Simulation summary

| Formula | Space group | System | Method | Result |
|---|---|---|---|---|
| BiGeTe3 | R-3 | - | optB86b-vdW | formation energy per atom -0.14 eV per atom |
| CsScTeSe | C2/c | - | HSE | calculated bandgap energy 2.74 eV |
| LaAuO2 | R-3m | H in an interstitial position | the study of a defect (r2SCAN, against HSE06's band edges) | defect formation energy at mid-gap under the most favorable growth conditions 1.66 eV |
| HfTa2Nb2W12Os2 | Cmmm | neutral Nb-site vacancy | r²SCAN | M_tot(with vacancy) − M_tot(pristine) 0.00 μB |
| RbTm5S8 | C2/m | - | r2SCAN+rVV10 | B0 47 GPa |
| ZnSc3Ga3O10 | P2/m | - | r²SCAN | theoretical density 5.01 g/cm^3; energy relative to the most stable decomposition products 30 meV per atom; energy of cohesion 5.78 eV per atom |
| AcB6 | Pm-3m | - | r²SCAN | net spin moment 0.00 Bohr magnetons per atom |
| GdHf6TaO16 | P1 | - | r²SCAN | B0 147 GPa |
| cadmium metagermanate ilmenite | - | - | HSE | formation energy per atom -1.48 eV per atom |
| warwickite-type MgInO(BO3) | - | - | r2SCAN+U, scaled to measurement | Mn²⁺ emission energy (r2SCAN+U) 1.87 eV |
| β-dicalcium silicate | - | - | HSE | calculated bandgap energy 6.65 eV |
| Sc6GeS5 | C2/m | - | r²SCAN | theoretical density 3.81 g/cm^3; energy relative to the most stable decomposition products 7 meV per atom; energy of cohesion 5.51 eV per atom; D(EF) 0.43 per eV per atom |